DFT results

CH<sub>3</sub>CH(CH<sub>3</sub>)NH<sub>2</sub>* → CH<sub>3</sub>CH(CH<sub>3</sub>)NH* + H* step on the (001) face of Al/Cu-terminated η2-CuAl, indexed with b < c < a / rev-vdW-DF2 (remark: not checked against measurements) / reaction energy for separately adsorbed reactants and products -0.24 eV
hydroxylated m-HfO<sub>2</sub>(-111) slab with 2.3 singly coordinated and 2.3 bridge-bonded OH groups per nm² of surface, surface Hf atom (bonded to 6 O, and to Cl of the adsorbate; 1.8 Å below the adsorbate-free surface's top heavy atom) beside the adsorbed product of the step O-H* + VOCl3 → O-VOCl2* + HCl, adsorbed at a surface density of 0.76 × 10¹⁴ per cm² / r2SCAN ΔSCF on r2SCAN+rVV10 geometries (remark: its lab check passed, but had no case like this; its calibration, in a metal, may not carry over; the product may have lower forms; less sure for a transition metal in a compound) / E<sub>B</sub>(Hf 4f7/2) (adsorbate-free surface E<sub>vac</sub> = 0, calibrated to one experimental line) 21.42 eV
Ge(100)-(2×1) with one SH and one H per dimer, all SH on the same side of the dimer row, reaction S-H* + AlMe3 → S-AlMe2* + CH4 (first ligand exchange), A = 1.28 nm² per surface cell / r2SCAN+rVV10 / ZPE contribution to the surface reaction barrier E<sub>a</sub>, referenced to the adsorbed reactant -0.05 eV / ZPE correction to the transition state energy, referenced to the separated reactants 0.02 eV / ZPE correction to the adsorption energy of the unreacted adsorbed state 0.07 eV / ZPE correction to the reaction energy, separated reactants → separated products 0.13 eV
indium gallium zinc oxide (ZnInGaO<sub>4</sub>) in No. 160, substitutional antimony impurity at the gallium site, modeled as ordered, q = +2 defects at 1E20/cm³, no phonon scattering by electrons or holes / r2SCAN + T-matrix and Boltzmann transport (remark: this method missed its lab check on dopants that give free carriers; the defect's scattering is probably a little low; the real, disordered material conducts heat much less well) / lattice thermal conductivity along the c axis at room temperature 16.1 W/mK
Ni substituting for Si at the coincidence interface of C54 TiSi<sub>2</sub>(001) with Si-terminated 3C-SiC(111), substituting on the most open Si site, one solute atom per 0.59 nm², matched at 3:7 surface cells, rotated by 10.7°, SiC strained by 1.6% and 1%, with a the shortest axis and c the longest / r²SCAN (remark: not checked against measurements; an idealized interface, with no sites tried inside the SiC) / energy of the segregated solute minus that of the solute on a substitutional site in bulk TiSi<sub>2</sub> -2.40 eV
the reactant complex of the gas-phase protolysis Nb(CH3)3Cl2 + HCOOH → Nb(HCOO)(CH3)3Cl + HCl, singlet / PW6B95-D3(BJ)//ωB97X-D3(BJ) (remark: not checked against measurements) / ΔH(298 K) relative to separated reactants -29.3 kJ/mol
gaseous Ti(GeH3)(NMe2)3, name: tris(dimethylamido)(germyl)titanium / ωB97M-V//ωB97X-D3(BJ) / hole-orbital RMS radius (vertical ionisation) 1.7 angstrom
a C vacancy near the interface of SiO2 on 4H-SiC(11-20), 2.3 Å into the 4H-SiC from interface 1, at a site bonded to 4 Si, Fermi level at the VBM of 4H-SiC, against graphite / HSE (remark: one site in one model; not checked against measurements) / formation energy (q = +2) 1.53 eV
amorphous-phase GeSe<sub>2</sub>, one Xe atom / rev-vdW-DF2 on r2SCAN+rVV10 geometries (remark: not checked against measurements; a learned potential made the glass; in some cells counted from a lower form of the glass) / E<sub>sol</sub> (most stable site, vs. free gas, < 0 if bound, median of 5 cells) -0.19 eV
inward diffusion of chlorine at the Al-terminated (110) face of γ-TiAl, indices of the four-atom cell, 1.5 Cl atoms/nm², from its most stable site up to 2.15 Å deep to that 2.15 to 5 Å deep / r2SCAN+rVV10 on rescaled rev-vdW-DF2 geometries (remark: not checked against measurements; the slab may have a lower magnetic state; metastable, as a structure with a displaced host atom lies lower; a lower minimum on the outer side makes the barrier from there higher; the saddle leads to a state with a displaced host atom) / zero-point-exclusive overall barrier height 2.00 eV
Zn_2 on clean NiAl(110), non-reacted adsorption configuration / r2SCAN+rVV10 (remark: this method missed its lab check) / total energy difference, heaped or upright configuration minus flat-lying configuration 0.86 eV
amorphous In-Ga-Zn-O (In:Ga:Zn = 2:1:1), Ga atom (bonded to 4 O; 3.38 Å from the defect) at interstitial H (charge -1; as a hydroxyl; nearest metals Zn at 2.6 Å, Ga at 2.7 Å, In at 2.7 Å, In at 2.7 Å and Zn at 3.1 Å) / r²SCAN (remark: not checked against measurements; a learned potential made the glass; it may ionize in a larger cell; metals trap two of the electrons, and in HSE06 such forms are almost never as stable as charge +1; without the cell's charged background, about 0.2 eV higher per unit of positive charge; with the core hole its sign may differ) / initial-state contribution to the Ga 1s binding energy shift from the average over Ga atoms in the defect-free film -0.33 eV / initial-state ΔBE(Ga 1s) vs. the same atom without the defect 0.13 eV